1. ZrIr8 [I4/mmm]: PET-OMat-S (machine-learned potential) formation energy -0.23 eV/atom
2. tin bismuth hafnium oxide (SnBi2HfO6) [No. 146]: WC (remark: doubtful: it includes the strain energy of another functional's geometry) formation energy -1.84 eV/atom
3. MnO4 [P2/m], spins ferromagnetic: TM (remark: doubtful: it includes the strain energy of another functional's geometry) formation energy -0.81 eV/atom
4. tantalum rhodium boride (TaRh2B4) [No. 71]: r²SCAN formation energy -0.56 eV/atom
5. AuAlGeSe4 [No. 82]: LDA formation energy -0.34 eV/atom
6. molybdenum titanium telluride (Mo2TiTe6) [No. 12]: r2SCAN+rVV10 formation energy -0.41 eV/atom
7. Pt-Li compound Pt8Li [No. 139]: r²SCAN formation energy -0.20 eV/atom
8. In-Sn-Bi compound In3SnBi [No. 11]: HSE06 formation energy 0.04 eV/atom
9. TaSiC2 [No. 25]: r²SCAN formation energy 0.45 eV/atom
10. Na2Li2TiS2O2 [No. 12]: SCAN (remark: doubtful: it includes the strain energy of another functional's geometry) formation energy -1.87 eV/atom
11. Li2TeS4 [I-42m]: rev-vdW-DF2 formation energy -0.48 eV/atom
12. BaMg2LaFe [Imma], Imma order: PBEsol formation energy 0.11 eV/atom